* orthorhombic CaAu (Cmcm), structure optimized with r2SCAN, axes chosen so that b > c > a: PBEsol ballistic conductance per unit area across the (111) plane 0.563 ×10¹⁵ S/m²
* In (I4/mmm), r2SCAN structure: LAK ballistic conductance per unit area across the (001) plane 1.10 ×10¹⁵ S/m², ballistic conductance per unit area across the (100) plane 0.968 ×10¹⁵ S/m², ballistic conductance per unit area across the (110) plane 1.05 ×10¹⁵ S/m², ballistic conductance per unit area across the (101) plane 1.02 ×10¹⁵ S/m², ballistic conductance per unit area across the (111) plane 1.03 ×10¹⁵ S/m²
* orthorhombic LaOs2B2 (Fddd), r2SCAN-optimized geometry with lattice parameters a < b < c: r2SCAN + spin-orbit coupling ballistic conductance per unit area across the (111) plane 0.262 ×10¹⁵ S/m²
* L21 Pd2ScAl: r2SCAN (remark: not checked against measurements; the lattice has imaginary phonons at 295 K in one or more functionals) ballistic conductance per unit area across the (001) plane 0.681 ×10¹⁵ S/m², ballistic conductance per unit area across the (110) plane 0.784 ×10¹⁵ S/m², ballistic conductance per unit area across the (111) plane 0.852 ×10¹⁵ S/m², mean ballistic G/A, averaged over all planes 0.779 ×10¹⁵ S/m²
* orthorhombic LuRhIn (Pnma), r²SCAN meta-GGA geometry, axes labelled c, a, b from longest to shortest: PBEsol ballistic conductance per unit area across the (111) plane 0.503 ×10¹⁵ S/m²
* Nb2AlC MAX phase (P63/mmc): r2SCAN (remark: not checked against measurements) ballistic conductance per unit area across the (0001) plane 0.258 ×10¹⁵ S/m², ballistic conductance per unit area across the (10-10) plane 0.663 ×10¹⁵ S/m², ballistic conductance per unit area across the (11-20) plane 0.673 ×10¹⁵ S/m², ballistic conductance per unit area across the (10-11) plane 0.656 ×10¹⁵ S/m², mean ballistic G/A, averaged over all planes 0.563 ×10¹⁵ S/m²
* hexagonal Re7B3 (P63mc), relaxed using the r2SCAN functional: LAK ballistic conductance per unit area across the (0001) plane 0.499 ×10¹⁵ S/m², ballistic conductance per unit area across the (10-10) plane 0.441 ×10¹⁵ S/m², ballistic conductance per unit area across the (11-20) plane 0.437 ×10¹⁵ S/m², ballistic conductance per unit area across the (10-11) plane 0.486 ×10¹⁵ S/m²
* rhombohedral SrCu4As2 (R-3m), relaxed using the r2SCAN functional: r2SCAN ballistic conductance per unit area across the (0001) plane 0.197 ×10¹⁵ S/m², ballistic conductance per unit area across the (10-10) plane 0.246 ×10¹⁵ S/m², ballistic conductance per unit area across the (11-20) plane 0.239 ×10¹⁵ S/m², ballistic conductance per unit area across the (10-11) plane 0.250 ×10¹⁵ S/m²
* CrB-type NiB: LAK (remark: not checked against measurements) ballistic conductance per unit area across the (001) plane 0.839 ×10¹⁵ S/m², ballistic conductance per unit area across the (100) plane 0.585 ×10¹⁵ S/m², ballistic conductance per unit area across the (010) plane 0.693 ×10¹⁵ S/m², ballistic conductance per unit area across the (110) plane 0.602 ×10¹⁵ S/m², ballistic conductance per unit area across the (101) plane 0.674 ×10¹⁵ S/m², ballistic conductance per unit area across the (011) plane 0.788 ×10¹⁵ S/m²
* hexagonal HfCo6Ge6 (P6/mmm), relaxed using the r2SCAN functional: r2SCAN ballistic conductance per unit area across the (0001) plane 0.724 ×10¹⁵ S/m², ballistic conductance per unit area across the (10-10) plane 0.298 ×10¹⁵ S/m², ballistic conductance per unit area across the (11-20) plane 0.304 ×10¹⁵ S/m², ballistic conductance per unit area across the (10-11) plane 0.443 ×10¹⁵ S/m²
* hexagonal YZnAl (P63/mmc), relaxed using the r2SCAN functional: r2SCAN + spin-orbit coupling ballistic conductance per unit area across the (0001) plane 0.380 ×10¹⁵ S/m², ballistic conductance per unit area across the (10-10) plane 0.482 ×10¹⁵ S/m², ballistic conductance per unit area across the (11-20) plane 0.502 ×10¹⁵ S/m², ballistic conductance per unit area across the (10-11) plane 0.491 ×10¹⁵ S/m²
* CsCl-type LuPd (Pm-3m), r2SCAN structure: PBEsol ballistic conductance per unit area across the (001) plane 0.796 ×10¹⁵ S/m², ballistic conductance per unit area across the (110) plane 0.897 ×10¹⁵ S/m², ballistic conductance per unit area across the (111) plane 0.938 ×10¹⁵ S/m²